Calculated properties

Compound; System; Functional; Remark; Total spin magnetization in charge state -1 [Bohr magnetons]; H–Hf bond length, the shortest bond of the H atom, in charge state -1 [Å]; Q(H) from IAO analysis, charge state -1 [e]
interstitial H near the interface of amorphous HfO2 on amorphous SiO2; 0.8 Å into the amorphous HfO2 from interface 1, bonded to 1 O at charge +1, bonded to 2 Hf at charge -1; HSE; one site in one model; 0.00; 1.929; -0.27